orthorhombic Mg₃CdTe₂S₂ (Cmm2, No. 35)
functional: PET-MAD-S 1.6 (machine-learned potential)
energy of formation: -1.17 eV per atom

tetragonal Sr₂YAgF₈ (I4/mmm, No. 139)
functional: r²SCAN
volume: 15.2 Å³ per atom

tetragonal RhNi₂Zn₃ (P4/mmm, No. 123)
functional: GGA-PBEsol
calculated band gap: 0.00 eV

rhombohedral YSc₂AlN₄ (R3̄m, No. 166), biaxial ε∥ = -0.8%, (101̄0) plane
functional: HSE06
calculated band gap: 1.11 eV

tetragonal CsKSe (P4₂/mmc, No. 131)
functional: r²SCAN
remark: without LO-TO splitting
top optical phonon: 118 cm⁻¹

baddeleyite TiO₂
functional: r²SCAN
calculated band gap: 2.69 eV
observed: TiO2 (phase not stated): band gap 3.03 eV (0 K, direct)

monoclinic In₂GaAlP₃Sb (Cm, No. 8)
functional: HSE06
highest zone-centre vibration of the computed cell: 387.3 cm⁻¹
energy of mixing from In3AlP3Sb and Ga3AlP3Sb in the R3m structure: 11.99 meV/atom

Sn4S5Se3 (Pm)
functional: rVV10
bulk modulus: 35 GPa